Simulation summary

Cr2B, (010) film, about 7 Å thick, with Mo for the outermost Cr; MS0 (remark: doubtful); density of states within about 0.2 eV of the Fermi level 0.619 states/eV per atom; spin polarisation near the Fermi level 19.28 %; largest spin moment on one atom 1.903 μB
YInAl₆N₈ in Pm, neutral N vacancy defect (site 2 of 8), supercell size: 32 atoms, reference: pure elements; GGA-PBEsol; formation energy 5.1 eV
Li3MnO4 in Pmn21; SOGGA; formation energy -1.9 eV per atom
MgAgCu(100) surface in P4/nmm, 7.6-Å-thick slab; r2SCAN+SOC; density of states within about 0.2 eV of the Fermi level 0.326 states/eV per atom
W₂Ir₉Pd in P4/mmm, Ni-on-Pd substitution, substituted fraction x = 1/4; GGA-PBEsol; density of states within about 0.4 eV of the Fermi level 0.695 states/eV per atom
Ga₄NP₂As in Cm, Si-on-P substitution (site 2 of 4), substituted fraction x = 1/12; r²SCAN; substitution energy 1.9 eV
Y₄NbN₅(100) surface in I4, 11.2-Å-thick slab; r²SCAN; work function 2.1 eV
Cd₆MgMnS₄Se₄ in P2/m; r²SCAN; density of states within about 0.4 eV of the Fermi level 0.066 states/eV per atom; spin polarisation near the Fermi level 84.30 %; largest spin moment on one atom 4.426 μB
In₃P₂Sb in Cm, Zn-on-In substitution (site 6 of 6), substituted fraction x = 1/18; HSE; calculated gap between filled and empty levels 0.000 eV
MnAuAg(110) surface in I4mm, 7.1-Å-thick slab; r²SCAN; magnetic moment 1.5 μB per atom
HfZrCS in P-6m2, F-on-S substitution (next to 6 Hf), substituted fraction x = 1/8; r²SCAN; substitution energy 0.1 eV
Ca₃WN₃(0001) surface in P6₃/m, 7.5-Å-thick slab; DFT-LDA; density of states within about 0.2 eV of the Fermi level 0.433 states/eV per atom
Sc₃Pt₃CuGe₂ in P-62m; HSE (remark: doubtful: it includes the strain energy of another functional's geometry); formation energy -1.1 eV per atom
TiGeO₄(001) surface in P2₁/c, 9.8-Å-thick slab; r2SCAN+rVV10; ionization energy 7.1 eV
WPt3Ni, (010) film, about 14 Å thick (on the ordered crystal's own axes), with Au for the outermost Pt; r²SCAN; density of states within about 0.2 eV of the Fermi level 0.781 states/eV per atom
Ta3Sn in P4/mmm, neutral Sn-on-Ta antisite (site 1 of 2), 32-atom cell, Sn-rich; HSE (remark: doubtful: it includes the strain energy of another functional's geometry); formation energy 1.0 eV